With r2SCAN-D4/SMD//B3LYP-D4, we obtain for the aqueous cleavage of the Si-O bond of SiH(GeH3)2-OH (a cluster model of SiGe) by F⁻ (3 further explicit waters, etchant at 1 mol/L, associative path) (remark: this method missed its lab check; in ωB97M-V/SMD it lies below a neighboring minimum, so is no barrier from that side) a G_rel of the second TS (Si–O bond rupture with 2 H transfers, 25 °C, isolated reactants = 0) of 78.5 kJ mol⁻¹.

With PW6B95-D3(BJ)//ωB97X-D3(BJ), we obtain for the product complex of the gas-phase abstraction Al(CH3CH(CH3)O)(CH3)2 + O → Al(CH3C(CH3)O)(CH3)2 + OH (triplet) (remark: not checked against measurements) a ΔH_298 with respect to the isolated reactants of -268.1 kJ mol⁻¹.

With ωB97M-V/SMD//B3LYP-D4 with no outer waters, we obtain for [Zr(H2PO4)2(H2O)6]²⁺(aq) (square antiprismatic, singlet, ligand bound by 2 phosphoryl O, protonated at phosphoryl O ×4; ligand, in any protonation state: phosphate) a lowest Wiberg bond order from zirconium to the ligand's P-bound O of 0.62, a highest Wiberg index of the Zr–O(phosphoryl) bonds to the ligand of 0.68, a minimum Zr–water Wiberg bond order of 0.33 and a WBI_max(Zr–OH₂) of 0.40.

Calculations on SiHCl3 adsorbed on Ni-terminated δ-Ni2Si(100) (axes b < a < c) precovered with 13.4 Si per nm² (1.05 nm² cell) with optB88-vdW//rev-vdW-DF2 (remark: the same calculation in rev-vdW-DF2 missed its lab check on clean surfaces) yield a binding energy to the surface (negative if bound) of -0.58 eV.

Calculations on N_O near the Al2O3/Al0.25Ga0.75N(0001) interface (1.7 Å into amorphous Al2O3 from interface 2 (N face, (000-1), of Al0.25Ga0.75N), site bonded to 3 Al) with hybrid DFT (HSE06) (remark: one site in one model; the defect moves or rebonds away from this site; this method missed its lab check) yield an energy of the 0/-1 transition level relative to the valence-band edge of Al0.25Ga0.75N of 1.35 eV, a CTL (0/-1) depth below the Al0.25Ga0.75N CBM of 2.37 eV, an E(0/-1) − EV, with EV of amorphous Al2O3 of 2.24 eV and a (0/-1) charge transition level below the CBM of amorphous Al2O3 of 3.20 eV.

With hybrid DFT (HSE06), we obtain for Ta-site Pd in orthorhombic Ta3N5 (substitutional on Wyckoff letter c (multiplicity 4), nitrogen coordination number 6, mean neighbour distance 2.08 Å) (remark: a lower state may be missing; less sure for a partly filled d or f shell) a (2-/3-) defect level above the top of the valence band of 1.52 eV and a (2-/3-) defect level below the bottom of the conduction band of 0.75 eV.

With DFT (r2SCAN), we obtain for a Ga atom (neighbours O at 1.81, 1.82, 1.83 and 2.00 Å; nearest metal In at 2.96 Å; 2.51 Å from the defect) at interstitial H (charge +1; as a hydroxyl; nearest metals Zn at 2.3 Å, Ga at 2.5 Å, Ga at 2.6 Å, In at 2.6 Å and In at 2.9 Å) in a-In–Ga–Zn–O with cation ratio In:Ga:Zn = 2:1:3 (remark: not checked against measurements; a learned potential made the glass; without the cell's charged background, about 0.2 eV higher per unit of positive charge; with the core hole its sign may differ) an initial-state chemical shift of the Ga 1s binding energy from its mean in the defect-free film of -0.16 eV and a Ga 1s binding energy shift in the initial-state approximation, relative to the same atom without the defect of 0.35 eV.

Calculations on a Br atom (bonded to Ti of the surface) of adsorbed atomic Br on clean TiN(100) surface (adsorption density 0.86 nm⁻²) with r2SCAN ΔSCF on r2SCAN+rVV10 geometries (remark: not checked against measurements) yield a ΔBE(Br 3d5/2) vs. Br bonded to H in HBr(g) (adsorbate-free surface work function Φ added) of -6.14 eV, a Br 3d5/2 BE shift, initial-state part (adsorbate-free surface WF added, reference: Br bonded to H in gas-phase HBr) of -2.94 eV and a Br 3d5/2 BE shift due to final-state effects, referenced to Br bound to H in HBr vapor (WF of the adsorbate-free surface added to the BE) of -3.20 eV.